First-principles data

According to r2SCAN, an O atom (bonded to 1 In, 1 Ga and 2 Zn; 3.06 Å from the defect) at an O vacancy holding one H (charge +1; as H on metal; the missing O was bonded to 2 In and 1 Ga; nearest metals In at 2.1 Å, In at 2.2 Å, Ga at 2.9 Å, Zn at 3.8 Å and Zn at 4.1 Å) in amorphous InGaZnO4 of low density (5.53 g/cm³) (remark: such values missed their lab check; a learned potential made the glass) has a quadrupole coupling C_Q of ¹⁷O of -1.14 MHz and a field-gradient asymmetry η of 0.71.